## fluorite-type platinum dialuminide (Fm-3m), +3% (110) biaxial strain
PBEsol results
frequency of the lowest Γ-point optical mode (negative values denote imaginary frequencies): 217.7 cm-1
λ: 0.444
electronic mean free path at room temperature: 12.31 nm

## hexagonal titanium dicarbide (TiC2) (P6/mmm), constrained to the TiB2 lattice
r2SCAN results
DOS within ~0.2 eV of EF: 0.385 states/eV per atom
average Fermi velocity: 6.705 10⁵ m/s